First-principles data

Formula & Case & Theory & Intrinsic atomic orbital charge on the most negative donor atom [e] & Intrinsic atomic orbital charge on the most positive H [e] \\
\hline
C4H4O6²⁻ in aqueous solution & singlet, protonated at alcohol O ×2; ligand, in any protonation state: L-tartrate & ωB97M-V/SMD//B3LYP-D4 with no outer waters & -0.76 & 0.388 \\
C3H5O3⁻ in water & singlet, protonated at alcohol O; ligand, in any protonation state: L-lactate & ωB97M-V/SMD//B3LYP-D4 with no outer waters & -0.77 & 0.384 \\
aqueous C3H4N2 & singlet, protonated at ring N; ligand, in any protonation state: imidazole & ωB97M-V/SMD//B3LYP-D4 with no outer waters & -0.49 & 0.364 \\
aqueous C3H6O3 & singlet, protonated at alcohol O and carboxyl O; ligand, in any protonation state: L-lactate & ωB97M-V/SMD//B3LYP-D4 with no outer waters & -0.63 & 0.423 \\